First-principles data

Sr$_{2}$Bi$_{2}$Te$_{5}$ (#164), temperature: 600, bands: hse06, carriers: electrons, doping: 19 / AMSET without the carriers' screening of phonons (r2SCAN's bands fitted to HSE06's, without spin-orbit coupling) / S (AMSET, n$_{e}$ = 10¹⁹ cm⁻³, T = 600 K): -210 uV/K / maximum n-type power factor at 600 K (AMSET): 2.3 μW/(cm K²) / peak n-type thermoelectric power factor S²σ at 600 K along the most favorable axis, from AMSET: 3.1 μW/(cm K²) / thermoelectric power factor (PF) anisotropy ratio, best/worst axis, with electron doping optimised for the best axis (AMSET, T = 600 K): 5.6 / zT_max (n-type, 600 K, assumed κ$_{lat}$): 0.13
kesterite Ag$_{2}$ZnSnTe$_{4}$ / AMSET without the carriers' screening of phonons (r2SCAN's bands fitted to HSE06's, with spin-orbit coupling) / S (AMSET, n$_{e}$ = 10¹⁹ cm⁻³, T = 600 K): -204 uV/K / polar optical phonon scattering rate of electrons in the pure crystal at 600 K: 25.8 per ps
InGeSe$_{3}$ (#148), temperature: 600, bands: hse06, carriers: electrons, doping: 19 / AMSET without the carriers' screening of phonons (r2SCAN's bands fitted to HSE06's, with spin-orbit coupling) / S (AMSET, n$_{e}$ = 10¹⁹ cm⁻³, T = 600 K): -167 uV/K / maximum n-type power factor at 600 K (AMSET): 5.2 μW/(cm K²) / peak n-type thermoelectric power factor S²σ at 600 K along the most favorable axis, from AMSET: 6.2 μW/(cm K²) / thermoelectric power factor (PF) anisotropy ratio, best/worst axis, with electron doping optimised for the best axis (AMSET, T = 600 K): 2.0 / zT_max (n-type, 600 K, assumed κ$_{lat}$): 0.24
K$_{2}$Te$_{3}$ (#62), temperature: 600, bands: hse06, carriers: electrons, doping: 19 / AMSET without the carriers' screening of phonons (r2SCAN's bands fitted to HSE06's, with spin-orbit coupling) / S (AMSET, n$_{e}$ = 10¹⁹ cm⁻³, T = 600 K): -403 uV/K / maximum n-type power factor at 600 K (AMSET): 11.7 μW/(cm K²) / peak n-type thermoelectric power factor S²σ at 600 K along the most favorable axis, from AMSET: 28.1 μW/(cm K²) / thermoelectric power factor (PF) anisotropy ratio, best/worst axis, with electron doping optimised for the best axis (AMSET, T = 600 K): 403.9 / zT_max (n-type, 600 K, assumed κ$_{lat}$): 0.54
ZnIn$_{2}$SnP$_{4}$ (#82), temperature: 600, bands: hse06, carriers: electrons, doping: 19 / AMSET without the carriers' screening of phonons (r2SCAN's bands fitted to HSE06's, with spin-orbit coupling) / S (AMSET, n$_{e}$ = 10¹⁹ cm⁻³, T = 600 K): -153 uV/K / maximum n-type power factor at 600 K (AMSET): 13.8 μW/(cm K²) / peak n-type thermoelectric power factor S²σ at 600 K along the most favorable axis, from AMSET: 15.5 μW/(cm K²) / thermoelectric power factor (PF) anisotropy ratio, best/worst axis, with electron doping optimised for the best axis (AMSET, T = 600 K): 1.4 / zT_max (n-type, 600 K, assumed κ$_{lat}$): 0.45
HgZn$_{2}$Se$_{3}$ (#44), temperature: 600, bands: hse06, carriers: electrons, doping: 19 / AMSET without the carriers' screening of phonons (r2SCAN's bands fitted to HSE06's, with spin-orbit coupling) / S (AMSET, n$_{e}$ = 10¹⁹ cm⁻³, T = 600 K): -132 uV/K / maximum n-type power factor at 600 K (AMSET): 3.6 μW/(cm K²) / peak n-type thermoelectric power factor S²σ at 600 K along the most favorable axis, from AMSET: 3.8 μW/(cm K²) / thermoelectric power factor (PF) anisotropy ratio, best/worst axis, with electron doping optimised for the best axis (AMSET, T = 600 K): 1.1 / zT_max (n-type, 600 K, assumed κ$_{lat}$): 0.18
Mg2Ge2As3P (C2) / AMSET without the carriers' screening of phonons (r2SCAN's bands fitted to HSE06's, with spin-orbit coupling) / S (AMSET, n$_{e}$ = 10¹⁹ cm⁻³, T = 600 K): -356 uV/K / polar optical phonon scattering rate of electrons in the pure crystal at 600 K: 31.5 per ps / POP share of the total electron scattering rate at 600 K (pure crystal): 88 % / AMSET n-type conductivity at 600 K for n = 10¹⁹ cm⁻³: 140 S/cm
Ag$_{2}$ZnSiTe$_{4}$ (#82) / AMSET without the carriers' screening of phonons (r2SCAN's bands fitted to HSE06's, with spin-orbit coupling) / S (AMSET, n$_{e}$ = 10¹⁹ cm⁻³, T = 600 K): -253 uV/K / polar optical phonon scattering rate of electrons in the pure crystal at 600 K: 40.2 per ps
chalcopyrite CuGaSe$_{2}$ / AMSET without the carriers' screening of phonons (r2SCAN's bands fitted to HSE06's, with spin-orbit coupling) / S (AMSET, n$_{e}$ = 10¹⁹ cm⁻³, T = 600 K): -142 uV/K / polar optical phonon scattering rate of electrons in the pure crystal at 600 K: 29.2 per ps / POP share of the total electron scattering rate at 600 K (pure crystal): 93 %
CuMg$_{2}$GaSe$_{4}$ (#82), temperature: 600, bands: hse06, carriers: electrons, doping: 19 / AMSET without the carriers' screening of phonons (r2SCAN's bands fitted to HSE06's, with spin-orbit coupling) / S (AMSET, n$_{e}$ = 10¹⁹ cm⁻³, T = 600 K): -180 uV/K / maximum n-type power factor at 600 K (AMSET): 4.4 μW/(cm K²) / peak n-type thermoelectric power factor S²σ at 600 K along the most favorable axis, from AMSET: 4.5 μW/(cm K²) / thermoelectric power factor (PF) anisotropy ratio, best/worst axis, with electron doping optimised for the best axis (AMSET, T = 600 K): 1.1 / zT_max (n-type, 600 K, assumed κ$_{lat}$): 0.22
CuGa$_{3}$As$_{2}$Te$_{2}$ (#115) / AMSET without the carriers' screening of phonons (r2SCAN's bands fitted to HSE06's, with spin-orbit coupling) / S (AMSET, n$_{e}$ = 10¹⁹ cm⁻³, T = 600 K): -214 uV/K / polar optical phonon scattering rate of electrons in the pure crystal at 600 K: 14.2 per ps / POP share of the total electron scattering rate at 600 K (pure crystal): 86 % / AMSET n-type conductivity at 600 K for n = 10¹⁹ cm⁻³: 619 S/cm
Sb$_{2}$TeSe$_{2}$ (#12) / AMSET without the carriers' screening of phonons (r2SCAN's bands fitted to HSE06's, with spin-orbit coupling) / S (AMSET, n$_{e}$ = 10¹⁹ cm⁻³, T = 600 K): -271 uV/K
Sb$_{2}$OSe$_{2}$ (#12) / AMSET without the carriers' screening of phonons (r2SCAN's bands fitted to HSE06's, with spin-orbit coupling) / S (AMSET, n$_{e}$ = 10¹⁹ cm⁻³, T = 600 K): -422 uV/K / polar optical phonon scattering rate of electrons in the pure crystal at 600 K: 255.7 per ps
CdAlSbTe (#160) / AMSET without the carriers' screening of phonons (r2SCAN's bands fitted to HSE06's, with spin-orbit coupling) / S (AMSET, n$_{e}$ = 10¹⁹ cm⁻³, T = 600 K): -164 uV/K / polar optical phonon scattering rate of electrons in the pure crystal at 600 K: 29.1 per ps / POP share of the total electron scattering rate at 600 K (pure crystal): 91 % / AMSET n-type conductivity at 600 K for n = 10¹⁹ cm⁻³: 352 S/cm